Q: What does r2SCAN+rVV10 give for Mo3S7 [P1]?
A: The E_f is -0.9 eV/atom.